r²SCAN run on Na3NdAs [P4/nmm] finished: volume = 34.8 Å³ per atom
r2SCAN+rVV10 run on rhombohedral Sc2NaPS2 [R-3m, No. 166] finished: volume = 19.7 Å³ per atom